formula  symmetry  case  functional  remark  result
β-Si3N4  P63/m  Si on N's site next to a vacancy of N  PBE0  Si_N–v_N(-4) may not be converged; at or just beyond a band edge in HSE06  charge-state transition level (-3/-4) referenced to the VBM 6.23 eV; charge-state transition level (-3/-4) under the CBM 0.30 eV
rhombohedral CaBi₂HfO₆  R3  tin-for-bismuth substitution, Wyckoff position 3a (0, 0, 0.71)  HSE06  -  charge-state transition level (+1/-1) referenced to the VBM 2.26 eV; charge-state transition level (+1/-1) under the CBM 2.03 eV